Within r²SCAN with semicore states, an O atom (bonded to 1 In, 1 Ga and 1 Zn at 1.81 to 2.07 Å) in amorphous InGaZnO$_4$ generated with a cooling rate of 270 K/ps (defect-free, melt-quenched sample 6) (remark: such values missed their lab check; a learned potential made the glass) is found to have a ¹⁷O quadrupolar coupling constant C_Q of 5.15 MHz.
an isolated neutral P–Fe atom pair (zero of energy at infinitely separated atoms, lowest electronic state obtained) was studied in scalar-relativistic MP2 (remark: not checked against measurements), where its pair potential V(r) at r = 1.3 Å equals 11.13 eV, its pair potential V(r) at r = 1.5 Å equals 4.010 eV, its pair potential V(r) at r = 1.6 Å equals 1.023 eV and its pair potential V(r) at r = 1.8 Å equals -1.294 eV.
Within ωB97X-D3(BJ), an intermediate of the gas-phase silylation Ru(MeCp)2 + SiH4 → Ru(MeCp)(SiH3) + MeCpH (singlet, whose only reacting bonds are the old Ru-C and the new Ru-Si; MeCpH: 1-methylcyclopentadiene) is found to have a r(H–C) for the bond made in the reaction of 2.71 Å and a Mayer bond order of the H–C bond formed in the reaction of 0.03.
Within r²SCAN+rVV10, the ligand transfer F* + NbCl5 → Cl* + NbFCl4, which hands Cl to a top Al atom (originally bonded to 3 O and 3 F) on α-Al$_2$O$_3$(0001) slab with a fluorinated surface holding 15.3 F per nm² (surface unit cell of 1.37 nm²) (remark: a surface atom is also pulled from its site; the product has a lower form) is found to have a zero-point vibrational energy correction to the overall reaction energy, separated reactants to separated products of -0.03 eV.
benzene adsorbed on Si(100)-(2×1), with one Cl on each dimer atom (coverage 0.85 per nm², intact) was studied in HSE06-D3//r²SCAN+rVV10 (remark: not checked against measurements), where its E$_{slab}$+ads − E$_{slab}$ − E$_{ads}$,free equals -0.33 eV.
Within r²SCAN on HSE06 geometries, Si on C's site in 4H-SiC [P63mc] (4H polytype, charge +1, spin 1/2, on the quasi-cubic site of C, about C1 symmetry, nucleus: C with 4 Si at 1.87 to 1.91 Å, 3.11 Å from the atom with the most spin, mean of 2 alike) is found to have a Voronoi atomic spin population ρ of 0.105 electrons.
Ti at the (11-22)[1-100] symmetric tilt grain boundary in hcp Ru (one solute atom per 0.95 nm²) was studied in RPBE (remark: only its sign in r2SCAN was checked against measurements), where its Rice-Wang strengthening energy per solute atom (positive = strengthening, negative = embrittling), solute left at its as-cleaved site equals -0.11 eV.
Within DFT-HSE06, B on Si's site next to interstitial H in α-quartz SiO2 [P3221] (charge -1, spin 1/2, about C1 symmetry, nucleus: B with 4 O at 1.46 to 1.47 Å, part of the defect, 2.69 Å from the atom with the most spin) (remark: this charge is never the stable one) is found to have a boron-11 quadrupole coupling constant (QCC) of 0.14 MHz and a Voronoi atomic spin population ρ of 0.000 electrons.
D019 Al3Y(0001) with one adsorbed O atom per cell (simulation cell covering 137 Å² of surface) was studied in r²SCAN + Boltzmann transport (remark: this method missed its lab check on pure metals; includes a change of the whole surface's reconstruction), where its diffusivity of surface scattering, 1 - p (0 if perfectly specular) equals 0.621, its surface-scattering contribution to the resistivity–thickness product per surface, thick-film limit equals 37.22 μΩ cm nm, its diffuse-scattering cross-section of a single defect equals 39.6 Å² and its added resistivity × thickness versus the clean surface, scaled to one defect per nm² equals 23.77 μΩ cm nm.
An O atom (bonded to 2 In and 2 Zn; 3.38 Å from the defect) at interstitial H (charge -1; as H on metal; nearest metals In at 1.7 Å, In at 2.4 Å, In at 3.1 Å, Zn at 3.3 Å and Zn at 3.6 Å) in amorphous phase of In-Ga-Zn-O with 4:2:3 cation stoichiometry was studied in LAK on r²SCAN geometries (remark: such values missed their lab check; a learned potential made the glass; usually not the lowest form at this charge), where its ¹⁷O quadrupolar coupling constant C_Q equals -2.53 MHz.
Within harmonic transition-state theory on rev-vdW-DF2, the reaction Co(tmeda)* → Co(CH3N(CH2)CH2CH2N(CH3)CH3)* + H* on Co/Si-terminated CoSi(100) (tmeda: tetramethylethylenediamine) (remark: this method missed its lab check on barriers) is found to have a decadic logarithm of the forward rate coefficient in s⁻¹ at 200 °C of 8.0, a decadic logarithm of the forward rate coefficient in s⁻¹ at 300 °C of 8.7, a decadic logarithm of the forward rate coefficient in s⁻¹ at 400 °C of 9.3 and a log10 of the reverse rate constant in s⁻¹ at 300 °C, per site at unit coverages of 6.7.
C on O's site next to Ge on Ga's site in beta-Ga2O3 [C2/m] (charge -1, on the O site with 4 Ga at 1.87 to 2.07 Å and the Ga site with 4 O at 1.84 to 1.87 Å) was studied in DFT-r2SCAN (remark: such values missed their lab check), where its ΔE$_B$(O 1s) relative to the perfect crystal (initial state, mean of 2 atoms 2.3 Å from the defect centre) equals 0.12 eV, its O 1s XPS binding energy shift from the pristine host (initial-state approximation, one atom 2.4 Å away from the defect center) equals 0.08 eV, its ΔE$_B$(O 1s) relative to the perfect crystal (initial state, mean of 2 atoms 3.0 Å from the defect centre) equals -0.61 eV, its ΔE$_B$(O 1s) relative to the perfect crystal (initial state, mean of 2 atoms 3.1 Å from the defect centre) equals -0.58 eV, its O 1s BE(defective) − BE(pristine), initial state only, 2-atom mean for the lower-valued of 2 kinds of site at 3.5 Å from the defect centre equals -0.94 eV and its O 1s BE(defective) − BE(pristine), initial state only, single atom, higher-valued of 2 kinds of site at 3.5 Å from the defect centre equals -0.83 eV.
the reaction ZrO(g) → Zr(g) + O(g) was studied in CCSD(T)//ωB97X-D3(BJ) (remark: not checked against measurements; some of this molecule's thresholds have a large triples correction; a ground state's spin is unsure; an atom's spin-orbit lowering may be too small), where its bond dissociation energy at 0 K equals 7.83 eV.
Within DFT-r2SCAN, the O atom (of those within 4 Å) whose 1s level changes most at interstitial H (charge -1) in amorphous Ga-Zn oxide (Ga:Zn = 1:2) (remark: such values missed their lab check; a learned potential made the glass; some sites include a lasting rearrangement of the glass; most sites probably have a lower form) is found to have a site-averaged magnitude of C_Q for ¹⁷O (8 sites) of 4.49 MHz, a ¹⁷O C_Q magnitude (min of 8 sites) of 1.36 MHz, a maximum magnitude of the ¹⁷O quadrupolar coupling constant C_Q over 8 sites of 6.37 MHz and a spread (1 s.d.) in the absolute value of the nuclear quadrupole coupling constant C_Q of ¹⁷O among 8 sites of 1.98 MHz.
gaseous SFCl (name: chlorofluorosulfur) was studied in B2GP-PLYP-D3(BJ)//ωB97X-D3(BJ), where its adiabatic ionization energy (AIE) equals 9.60 eV and its electron affinity (adiabatic) equals 1.88 eV.
Within r²SCAN+rVV10, antipolar orthorhombic (Pbca) ZrO$_2$ with Al on 6.25% of cation sites, compensating vacancies on 1.56% and uncompensated vacancies on 1.56% of O sites (σ = 0, single SQS configuration, Zr$_{30}$Al$_2$O$_{62}$) (remark: not checked against measurements) is found to have a relative energy (polar Pca2_1 phase = 0) of 18.9 meV per formula unit.